First-principles data

[r²SCAN+rVV10] C₁₀H₆N₄O₄ in P2₁/c, No. 14: electron density-of-states effective mass = 5.9 mₑ, effective density of states in the conduction band at 300 K = 3.6e+20 per cm³, energy separation to the next conduction band = 0.00 eV, effective mass of a hole (m*h) = 5.5 mₑ, hole density-of-states effective mass = 8.8 mₑ, effective density of states in the valence band at 300 K = 6.5e+20 per cm³